Computed values

crystal	space group	system	theory	remark	electron work function [eV]	experiment
InPd$_{2}$As	No. 31	(100)-oriented surface, 5.3 Å thin film	DFT (LDA)	-	4.7	-
SnGa	-	(100) slab, approx. thickness 11 Å, Si instead of the outermost Sn	PW91	-	4.4	-
Nb2PdS6	-	sheet	DFT (PBE)	-	5.7	-
Pd2LiBi	Fm-3m	(110) surface, 4.6 Å film	DFT (PBEsol)	-	3.7	-
Mo$_{2}$Ti$_{2}$CN	No. 44	(100)-oriented surface, 4.2 Å thin film	DFT (PBEsol)	-	3.6	-
NbAsP	No. 12	(100)-oriented surface, 12.1 Å thin film	DFT (PBEsol)	-	4.8	-
AgAu	No. 187	(11$\bar{2}$0)-oriented surface, 10.1 Å thin film	DFT (PBEsol)	-	4.8	-
AgF$_{2}$	No. 14	2D form, 2-layer-thick film	PBE+D3(BJ)	-	7.1	-
Zr$_{2}$HfN$_{3}$	No. 164	(10$\bar{1}$0)-oriented surface, 5.5 Å thin film	WC	-	3.4	-
Ag	-	(0001) slab, approx. thickness 12 Å, Al instead of the outermost Ag	DFT (PBE)	-	4.2	-
orthorhombic PdGe	-	(010)-oriented surface, 5.4 Å thin film	DFT (PBE)	-	4.4	-
Al2GeI2	-	As substituting for Ge in a sheet, 1 in 7	DFT (PBE)	-	4.6	-
VTiHfN$_{3}$	No. 156	(11$\bar{2}$0)-oriented surface, 9.2 Å thin film	r2SCAN+rVV10	doubtful	3.3	-
Al$_{2}$MgSi$_{2}$	-	(11$\bar{2}$0) slab, with a thickness of about 8 Å, orientation given in the ordered crystal's own axes	DFT (PBE)	-	4.2	-
TaHfSe$_{2}$Te$_{2}$	No. 6	2D form, 2-layer-thick film	DFT (LDA)	doubtful	4.7	-
hcp Ti	-	(10$\bar{1}$0)-oriented surface, 5.1 Å thin film	DFT (PBEsol)	-	4.0	Ti (P63/mmc): work function = 4.1 eV (polycrystal, preferred literature value)
Hf2Zr2Se4Te3S	-	sheet	DFT (PBEsol)	-	5.0	-
TaTiGe$_{2}$Si$_{2}$	No. 5	(100)-oriented surface, 6.4 Å thin film	DFT (PBEsol)	-	4.3	-
IrMo	No. 187	(11$\bar{2}$0)-oriented surface, 9.6 Å thin film	PW91	-	4.2	-
C49 TiSi2	Cmcm	(001) surface, 9.0 Å film	DFT (PBE)	-	4.5	TiSi2 (Fddd): work function = 3.95 eV
W2CoB2	Immm	(100) surface, 4.7 Å film	DFT (LDA)	-	4.9	-
OsRb$_{2}$Br$_{6}$	No. 225	(111)-oriented surface, 17.9 Å thin film	DFT (PBEsol)	-	5.0	-
Si2CGe	P3m1	(11-20) surface, 5.1 Å film	DFT (PBEsol)	-	5.0	-
ZrSeTe	No. 156	2D form, 2-layer-thick film	DFT (r2SCAN)	doubtful	5.0	-
ordered Hf$_{0.5}$Zr$_{0.5}$N	No. 187	(11$\bar{2}$0)-oriented surface, 9.4 Å thin film	DFT (LDA)	-	4.0	-
Au	Im-3m	(110) surface, 9.2 Å film	DFT (PBEsol)	-	5.3	Au (fcc, Fm-3m): work function = 5.2 eV (single crystal, (110) face)
MoP$_{2}$	No. 36	(010)-oriented surface, 11.2 Å thin film	DFT (PBE)	-	4.9	-
β-NiH	-	(110)-oriented surface, 15.8 Å thin film	revPBE	-	4.0	-
PdSeS	No. 14	(001)-oriented surface, 11.1 Å thin film	DFT (PBEsol)	-	5.1	-
half-Heusler MgNiBi	F-43m	(110) surface, 6.7 Å film	DFT (PBE)	-	4.1	-
PdTiSi$_{2}$	No. 31	(100)-oriented surface, 7.8 Å thin film	DFT (r2SCAN)	-	4.5	-
GeBiSbTe4	R3m	free-standing 2D crystal, 2 layers	DFT (LDA)	doubtful	4.5	-